DFT results

NaGaSe₂ in I4̄2d, tetragonal by GGA-PBEsol -> formation energy -0.8 eV/atom
IrPtB in P3̄m1, trigonal by r²SCAN+rVV10 -> formation energy -0.2 eV/atom
SrH₂ (strontium dihydride) in Fm3̄m, cubic by r²SCAN+rVV10 -> formation energy -0.6 eV/atom [experiment: SrH2 (Pnma): formation enthalpy = -182.4 kJ/mol, or -0.6301 eV/atom (298 K)]
TaIrGe in Pnma, orthorhombic by r²SCAN -> formation energy -0.5 eV/atom
LiAgAl₂ in Fm3̄m, cubic by r²SCAN -> formation energy -0.1 eV/atom
ZrAlSi in Cmcm, orthorhombic by r²SCAN -> formation energy -0.6 eV/atom
Zr₂CuZn in Fm3̄m, cubic by r²SCAN -> formation energy -0.2 eV/atom
CsGeBr₃ (cesium tribromogermanate) in Pmc2₁, orthorhombic by r²SCAN+rVV10 -> formation energy -1.2 eV/atom
NiPtZn₂ in I4/mmm, tetragonal by r²SCAN -> formation energy -0.5 eV/atom
La₂PBr₂ in P3̄m1, trigonal by r²SCAN+rVV10 -> formation energy -2.1 eV/atom
AcRh₃Ga₂ in P6/mmm, hexagonal by r²SCAN+rVV10 -> formation energy -0.9 eV/atom
ordered Na₀.₂Li₀.₈ in I4/m, tetragonal by GGA-PBE -> formation energy 0.0 eV/atom
RbAlS₂ in C2/c, monoclinic by HSE -> formation energy -1.4 eV/atom
CdAs2O6 in P-31m by r²SCAN -> formation energy -1.4 eV/atom
K2LiBF6 in Fm-3m by r²SCAN -> formation energy -2.9 eV/atom
Mg₄Pt₅ZnGe₅ in Pnma, orthorhombic by r²SCAN -> formation energy -0.6 eV/atom
Y₂O₂(CO₃) (yttrium dioxycarbonate) in Cmcm, orthorhombic by r²SCAN+D4 -> formation energy -3.1 eV/atom
hexagonal bismuth orthophosphate in P3₁21, trigonal by r²SCAN -> formation energy -2.1 eV/atom [experiment: BiPO4 (monoclinic, P21/c): formation enthalpy = -1173 kJ/mol]
Pb5SiO4(PO4)2 in P21/m by r²SCAN+rVV10 -> formation energy -2.1 eV/atom
RhIrPt in Pnma, orthorhombic by r²SCAN -> formation energy 0.0 eV/atom
LaC₆ in P6/mmm, hexagonal by GGA-PBEsol -> formation energy -0.2 eV/atom
K4MgZnO4 in I222 by HSE -> formation energy -1.5 eV/atom
CsCuMoSe₄ in I4̄, tetragonal by r²SCAN+rVV10 -> formation energy -0.7 eV/atom
pyrite-type rhodium disulphide by GGA-PBEsol -> formation energy -0.5 eV/atom
TbHg₃ in P6₃/mmc, hexagonal by r²SCAN -> formation energy -0.4 eV/atom
Lu3GaZr2F20 in P1 by r²SCAN -> formation energy -4.0 eV/atom
Li₄ScAl in P4/nmm, tetragonal by r²SCAN -> formation energy -0.1 eV/atom
WSeBr4 in I4 by r²SCAN+D4 -> formation energy -0.5 eV/atom
RbGeH₃ (rubidium germyl) in P2₁/m, monoclinic by r²SCAN -> formation energy -0.2 eV/atom
IrPtBe₃ in I4mm, tetragonal by r²SCAN+rVV10 -> formation energy -0.7 eV/atom
Ge₂Se₃Cl₂ in Amm2, orthorhombic by rev-vdW-DF2 -> formation energy -0.5 eV/atom
CsC8 in P6/mmm by r²SCAN -> formation energy -0.1 eV/atom [experiment: CsC8 (phase not stated): formation enthalpy = -84.5 kJ/mol (from graphite and excess metal)]